Si(OH)2F-OSiH3 + OH⁻ + N(CH3)4⁺ reaction (aqueous, Si-O cleavage, SiO2 cluster model), 3 further explicit waters, etchant at 1 mol/L, its parts already together, associative path by ωB97M-V/SMD//B3LYP-D4 (remark: this method missed its lab check) → activation free energy at 25 °C (largest rise from the reactants or any earlier minimum) 53.5 kJ mol⁻¹, log10(k_Eyring/s⁻¹) per bond at 25 °C with 1 mol/L pre-associated etchant 3.4